[LDA] In4AlPSb4 [P4mm], at 8 GPa (remark: doubtful): density of states within about 0.2 eV of the Fermi level = 0.478 states/eV per atom
[optB88-vdW] ordered NiBiS1.5Se1.5 [R3]: density of states within about 0.2 eV of the Fermi level = 0.684 states/eV per atom
[optB88-vdW] CaF2-type NiSi2: density of states within about 0.2 eV of the Fermi level = 0.301 states/eV per atom, mean Fermi velocity = 7.178 10⁵ m/s
[PBEsol] CMo2N2Nb [Pm], fixed Ta2NbCN2 cell: density of states within about 0.2 eV of the Fermi level = 0.448 states/eV per atom
[LDA] GeSe2, sheet, on the lattice of TiSe2 (remark: doubtful): density of states within about 0.2 eV of the Fermi level = 0.357 states/eV per atom
[WC] CoRuSi4 [R-3m]: density of states within about 0.2 eV of the Fermi level = 0.355 states/eV per atom
[PBE+D3(BJ)] GaSbTe3 [R3m]: density of states within about 0.2 eV of the Fermi level = 0.333 states/eV per atom
[PBE] ordered Nb0.5Ta0.5C [P4/mmm]: density of states within about 0.2 eV of the Fermi level = 0.335 states/eV per atom, mean Fermi velocity = 8.666 10⁵ m/s
[PBE+D3] AuCuIn2Sn4 [P-3m1], -2.4% biaxial strain in the (10-10) plane: density of states within about 0.2 eV of the Fermi level = 0.361 states/eV per atom
[revTPSS] ordered Sn0.5Ge0.5 [F-43m] (remark: doubtful): density of states within about 0.2 eV of the Fermi level = 0.037 states/eV per atom
[PBE] Al2As4GaSc [I4/mmm], fixed ScInAl2As4 cell: density of states within about 0.2 eV of the Fermi level = 0.448 states/eV per atom
[PW91] ordered Ta0.5Nb0.5Al3 [C2/m], at 2 GPa: density of states within about 0.2 eV of the Fermi level = 0.132 states/eV per atom
[PBE] Hf2N5NbZr2 [Cm]: density of states within about 0.2 eV of the Fermi level = 0.266 states/eV per atom
[PBE+D3(BJ)] GeSc2Se2Te2 [R-3m], at 4 GPa: density of states within about 0.2 eV of the Fermi level = 0.834 states/eV per atom
[LDA (VWN)] TiTaGe2 [R-3m]: density of states within about 0.2 eV of the Fermi level = 0.630 states/eV per atom, mean Fermi velocity = 3.916 10⁵ m/s
[PBEsol] B4CoFe2Ni [Pm], (010) biaxial strain, ε_∥ = +3%, ε_⊥ = 0: density of states within about 0.2 eV of the Fermi level = 0.471 states/eV per atom, spin polarisation near the Fermi level = -49.12 %, largest spin moment on one atom = 0.883 μB, mean in-plane stress, positive in tension = 17.34 GPa
[PBEsol] CoNiSi [Amm2]: density of states within about 0.2 eV of the Fermi level = 0.877 states/eV per atom, spin polarisation near the Fermi level = -27.19 %, largest spin moment on one atom = 0.649 μB
[PBEsol] BiCd2 [Fd-3m]: density of states within about 0.2 eV of the Fermi level = 0.472 states/eV per atom
[PBEsol] Ge2LaRh2 [I4/mmm]: density of states within about 0.2 eV of the Fermi level = 0.529 states/eV per atom, Drude plasma energy (mean over directions) = 3.978 eV, Drude plasma energy (in the basal plane) = 3.196 eV, Drude plasma energy (along c) = 5.201 eV, resistivity times mean free path, ρλ (mean over directions) = 15.51 10⁻¹⁶ Ω m², resistivity times mean free path, ρλ (in the basal plane) = 21.15 10⁻¹⁶ Ω m²
[r²SCAN] LaNi2Si [R-3m]: density of states within about 0.2 eV of the Fermi level = 0.612 states/eV per atom, mean Fermi velocity = 4.563 10⁵ m/s
[PBEsol] hcp Y [P63/mmc], at 6 GPa: density of states within about 0.2 eV of the Fermi level = 1.785 states/eV per atom
[PBEsol] PbSi3C2Ge2 [P3m1], on the lattice of SnSi3C2Ge2: density of states within about 0.2 eV of the Fermi level = 0.221 states/eV per atom
[optB88-vdW] Cs2MnFeS4 [Imm2], -2% biaxial strain in the (001) plane (remark: not the ground state; doubtful): density of states within about 0.2 eV of the Fermi level = 0.293 states/eV per atom, spin polarisation near the Fermi level = 2.29 %
[r²SCAN] CaP2Pd2 [I4/mmm]: density of states within about 0.2 eV of the Fermi level = 0.354 states/eV per atom
[PBE] rutile-type O2W: density of states within about 0.2 eV of the Fermi level = 0.298 states/eV per atom
[PBE] NiCu2Al [P2/m]: density of states within about 0.2 eV of the Fermi level = 0.453 states/eV per atom, mean Fermi velocity = 5.302 10⁵ m/s
[LDA] fcc Fe (remark: not the ground state): density of states within about 0.2 eV of the Fermi level = 1.780 states/eV per atom, mean Fermi velocity = 3.507 10⁵ m/s, largest spin moment on one atom = 0.000 μB; vs expt.: ordered moment = 0.7 μB (γ (fcc), for Fe, approximate, metastable γ-Fe at low temperature)
[r²SCAN] N5TaTi2VZr [Imm2], ε_[001] = -4.5%, uniaxial: density of states within about 0.2 eV of the Fermi level = 0.401 states/eV per atom, spin polarisation near the Fermi level = 6.08 %, largest spin moment on one atom = 1.801 μB
[LDA] AsVSe4 [P-6m2], on the lattice of SbVSe4: density of states within about 0.2 eV of the Fermi level = 0.478 states/eV per atom, spin polarisation near the Fermi level = -25.19 %, largest spin moment on one atom = 0.913 μB
[r²SCAN] ordered NbS1.5Se0.5 [P3m1]: density of states within about 0.2 eV of the Fermi level = 0.863 states/eV per atom
[PBEsol] NbS3SeSn [P3m1]: density of states within about 0.2 eV of the Fermi level = 0.418 states/eV per atom
[PBE] ordered Pt2Ge0.5Si0.5 [P-6m2]: density of states within about 0.2 eV of the Fermi level = 0.442 states/eV per atom